First-principles data

| Crystal | Space group | Case | Theory | Result |
|---|---|---|---|---|
| LAMOX | No. 1 | - | r²SCAN+rVV10 | mass per unit volume 5.58 g/cm^3; decomposition energy ΔE_d (compound minus competing phases) 26 meV/atom; cohesive energy of the solid 6.46 eV atom⁻¹ |
| Gd2Os | Pnma | - | r²SCAN+rVV10 | mean atomic volume 24 Å³/atom |
| Pb2SiSe4 | P21/c | - | r²SCAN+rVV10 | magnetization M 0.0 Bohr magnetons per atom |
| ordered Ga0.5Al0.5N | No. 156 | - | derived from HSE06, and from the study of doping limits (r²SCAN, against HSE06's band edges) | doping-limit window width 4.41 eV |
| Ag2CuSbSe4 | I-42m | (001) surface | r²SCAN+rVV10 | electron work function 5.0 eV |
| Ge2Ru2Tm | No. 139 | - | r²SCAN | bulk elastic modulus 154 GPa |
| A15 Nb3Os | Pm-3n | (321) surface | PBEsol | electron work function 3.9 eV |
| N6UY5 | No. 12 | - | r²SCAN | calculated band gap E_g 0.0 eV |
| BeSe4Zn3 | No. 215 | - | HSE06+D3 | calculated band gap E_g 3.1 eV |
| Al9Nb3Ti4 | No. 123 | - | r²SCAN | mass per unit volume 4.57 g/cm^3; decomposition energy ΔE_d (compound minus competing phases) 47 meV/atom; cohesive energy of the solid 4.80 eV atom⁻¹; DOS at the Fermi level 0.60 per eV per atom |
| CuAlSeS | Cc | - | DD-r²SCANH with spin-orbit coupling | calculated band gap E_g 3.0 eV |
| bismuth thiophosphate | No. 73 | - | r²SCAN+rVV10, without spin-orbit coupling, over all directions | m_e* 0.49 m₀ |
| zircon-type lutetium orthovanadate(100) | No. 141 | slab: large | the study of adsorption in HSE06+D4 (starting from r²SCAN's structures) | H2O adsorption energy (HSE06+D4) -0.92 eV |
| N4ScY4 | No. 87 | - | r²SCAN | A({001})/A_total from the Wulff construction 29.4 % |
| MgNi2P(201) | No. 62 | nonmagnetic calculation | r²SCAN | electron work function 4.3 eV |
| BeCN2 | I-4m2 | interstitial As | r²SCAN, against HSE06's band edges | position of the defect's donor level below E_CBM 2.83 eV; acceptor energy level E_A measured from the top of the valence band 2.18 eV; trap depth of the deepest defect level, relative to the nearest band edge 2.18 eV |